First-principles data

Calculations on monoclinic Al₇Co [P2/m, monoclinic] with DFT (PBEsol) yield an electrical resistivity at 300 K of 14.2 μΩ-cm.
Calculations on Nb6IrNi [Pm-3] with DFT (r2SCAN) yield an electrical resistivity at 300 K of 67.0 μΩ-cm.
With DFT (PBEsol), we obtain for trigonal CaLa₂Se₃ [P3̄m1, trigonal] an electrical resistivity at 300 K of 32.6 μΩ-cm.
With DFT (r2SCAN), we obtain for BaRhAs2 [R-3m] an electrical resistivity at 300 K of 38.7 μΩ-cm.
With DFT (PBEsol), we obtain for Ca2AlO4 [I4/mmm] an electrical resistivity at 300 K of 80.6 μΩ-cm.
With DFT (PBEsol), we obtain for CaAgAl6 [P4/mmm] an electrical resistivity at 300 K of 16.2 μΩ-cm.
With DFT (r2SCAN), we obtain for trigonal AlPd₄ZnZr₂ [P3̄m1, trigonal] an electrical resistivity at 300 K of 27.0 μΩ-cm.
Calculations on RhPt3 [P4/mmm] with DFT (r2SCAN) yield an electrical resistivity at 300 K of 12.4 μΩ-cm.